First-principles data

[r2SCAN+rVV10] trigonal Na2LaO2 (P-3m1): E_f = -2.3 eV per atom